* rhombohedral lanthanum aluminate (space group R-3c, rhombohedral), nitrogen-on-oxygen substitution: DFT-HSE06 r_min(N–O), charge state q = +3 1.44 Å, displacement of N from the lattice site in charge state +3 1.38 Å, r_min(N–Al), charge state q = 0 1.94 Å, displacement of N from the lattice site in charge state 0 0.02 Å, r_min(N–Al), charge state q = -1 1.89 Å, displacement of N from the lattice site in charge state -1 0.02 Å
* Zn2SnO4 (space group P4122), interstitial N: DD-RSH-CAM r_min(N–O), charge state q = +3 1.22 Å, r_min(N–O), charge state q = +2 1.30 Å, r_min(N–O), charge state q = +1 1.19 Å, r_min(N–O), charge state q = 0 1.31 Å, r_min(N–O), charge state q = -1 1.44 Å